Calculated properties

According to PBEsol, Sn-site Au (Au_Sn) in fluorite-type Sn2Pt (Fm-3m, cubic) (1 in 16) has a near-Fermi-level density of states (DOS, window half-width ≈ 0.4 eV) of 0.344 states/eV per atom.